According to DFT (r2SCAN), an O atom (bonded to 1 Ga and 3 Zn at 1.84 to 2.21 Å) in amorphous InGaZnO4 of low density (5.53 g/cm³) (defect-free, quenched sample 5) (remark: such values missed their lab check; a learned potential made the glass) has a ¹⁷O quadrupole coupling C_Q (eQV_zz/h) of -4.47 MHz and an asymmetry parameter η of the electric field gradient tensor of 0.58.